{"compound": "amorphous SiO2 with a methylated surface, used as a model of SiOCH, having 2.8 Si-CH3 and 1.4 OH per square nanometer", "system": "reaction O-H* + AlEt3 → O-AlEt2* + C2H6 (AlEt3 = triethylaluminium), 1.45 nm² supercell, gas pressure 10 Pa", "method": "transition-state theory on ωB97M-V//r²SCAN+rVV10", "remark": "r2SCAN+rVV10 missed its lab check on sticking probabilities; one patch of a glass that a learned potential made; the slab may have a lower form", "log10 of the net rate per site in s⁻¹, ignoring competing reactions (150 °C)": 4.4, "log10 of the net rate per site in s⁻¹, ignoring competing reactions (250 °C)": 4.2, "log10 of the net rate per site in s⁻¹, ignoring competing reactions (350 °C)": 3.6, "log10 of the net rate per site in s⁻¹, ignoring competing reactions (450 °C)": 2.9}
{"compound": "clean Ru(0001) surface", "system": "reaction HfCpCl3 → Hf(C5H5)Cl2* + Cl* (HfCpCl3 = trichloro(cyclopentadienyl)hafnium) at a full inhibitor layer of bis(dimethylamino)dimethylsilane (bound by SiMe2(NMe2)2 → SiC6H17N2* + ½ H2; 1.9 per nm²), less one molecule per cell,, 1.57 nm² supercell, gas pressure 10 Pa", "method": "transition-state theory on optB88-vdW//r²SCAN+rVV10", "remark": "not checked against measurements; the product can fall back, so it assumes a further step that takes 1 s; with estimated vibrations", "log10 of the net rate per site in s⁻¹, ignoring competing reactions (150 °C)": 1.3, "log10 of the net rate per site in s⁻¹, ignoring competing reactions (250 °C)": 1.2, "log10 of the net rate per site in s⁻¹, ignoring competing reactions (350 °C)": 1.0}
{"compound": "amorphous Al2O3 with 7.2 OH per nm²", "system": "reaction O-H* + Mo(NMe2)4 → O-Mo(NMe2)3* + HNMe2 (Mo(NMe2)4 = tetrakis(dimethylamido)molybdenum) at a full inhibitor layer of bis(dimethylamino)dimethylsilane (bound by SiMe2(NMe2)2 + H* → SiC4H12N* + C2H7N; 1.8 per nm²), 1.11 nm² cell, gas at 10 Pa", "method": "transition-state theory on r²SCAN+rVV10", "remark": "not checked against measurements; from a constrained structure, not a true saddle; its electronic state is in doubt; one patch of a glass that a learned potential made; the slab has a lower form; with estimated vibrations", "log10 of the net rate per site in s⁻¹, ignoring competing reactions (150 °C)": -8.4, "log10 of the net rate per site in s⁻¹, ignoring competing reactions (250 °C)": -7.8, "log10 of the net rate per site in s⁻¹, ignoring competing reactions (350 °C)": -7.4}
{"compound": "a-Si3N4 with an areal density of 4.3 per nm² for NH2 and 4.3 per nm² for NH", "system": "reaction [C3H4F3S]* + MoCl5 → Cl* + [C3H4F3S]MoCl4 at a full inhibitor layer of CF3C2H4SH (bound by CF3C2H4SH + NH2* → C3H4SF3* + NH3; 3.4 per nm²), 1.16 nm² supercell, gas pressure 10 Pa", "method": "transition-state theory on rev-vdW-DF2//r²SCAN+rVV10", "remark": "not checked against measurements; an unconfirmed saddle; its edge-sharing tetrahedra may be unusually reactive; one patch of a glass that a learned potential made; the separated products may be too high; the slab has a lower form; with estimated vibrations", "log10 of the net rate per site in s⁻¹, ignoring competing reactions (250 °C)": -10.5, "log10 of the net rate per site in s⁻¹, ignoring competing reactions (400 °C)": -8.6, "log10 of the net rate per site in s⁻¹, ignoring competing reactions (550 °C)": -7.4}
{"compound": "amorphous HfO2 with 6.7 OH per nm²", "system": "reaction C6H11O* + H2O → C6H12O + OH* at a full inhibitor layer of 3-hexyne (bound by hexyne + H* → C6H11*; 2.5 per nm²), 1.19 nm² cell, gas at 10 Pa", "method": "transition-state theory on HSE06-D3(BJ)//r²SCAN+rVV10", "remark": "r2SCAN+rVV10 missed its lab check on layers' densities and losses; one patch of a glass that a learned potential made", "log10 of the net rate per site in s⁻¹, ignoring competing reactions (150 °C)": -0.8, "log10 of the net rate per site in s⁻¹, ignoring competing reactions (250 °C)": 0.3, "log10 of the net rate per site in s⁻¹, ignoring competing reactions (350 °C)": 0.6, "log10 of the net rate per site in s⁻¹, ignoring competing reactions (450 °C)": 0.6}